DFT results

| Compound | Case | Theory | Remark | Nuclear quadrupole coupling constant C_Q of ⁶⁷Zn [MHz] |
|---|---|---|---|---|
| amorphous InGaZnO4 (a-InGaZnO4) | Zn atom (bonded to 4 O; 3.83 Å from the defect) at an O vacancy holding two H (charge +2; as one H on metal and a hydroxyl; the missing O was bonded to 1 In, 1 Ga and 1 Zn; nearest metals Zn at 1.9 Å, Ga at 2.0 Å, In at 2.5 Å, Ga at 2.7 Å and Ga at 3.1 Å) | LAK on r2SCAN geometries | such values missed their lab check; a learned potential made the glass | 21.2 |